Within DFT-r2SCAN, ZrAlMoN3 (I4mm) is found to have a density of states within about 0.4 eV of the Fermi level of 0.401 states/eV per atom.